formula	symmetry	functional	remark	highest phonon wavenumber at q = 0 (without LO–TO splitting) [cm^-1]
rhombohedral AlCdPSe	#160	GAM	without LO-TO splitting	370